Task: estimate the r2SCAN meta-GGA result for B6CdO12Ra2 (R-3).
Answer: volume 12.6 Å³ per atom

Task: estimate the HSE06 hybrid DFT result for AgAsP2Se6 (R-3).
Answer: computed VBM–CBM gap 1.86 eV